crystal  case  method  remark  change in transition-state energy from the clean surface, with both energies relative to the gas [eV]
reaction Mo(CH2CHCH2)Cp(CO)2* → MoCp(CO)2* + CH2CHCH2* on Mo(110) precovered with 9.1 CO per nm²  surface cell area 1.75 nm²  r2SCAN+rVV10//rev-vdW-DF2  the same calculation in rev-vdW-DF2 missed its lab check on clean surfaces' barriers; the barrier may be far too high, as the path may not begin at the reactant's lowest pose; the clean surface's value is doubtful  3.29
HCOOH* → CHOH* + O* on Cp-precovered Ru(0001) (1.3 Cp/nm²)  surface cell area 1.59 nm²  optB88-vdW//rev-vdW-DF2  the same calculation in rev-vdW-DF2 missed its lab check on clean surfaces' barriers; the clean surface's cell may differ in width  0.19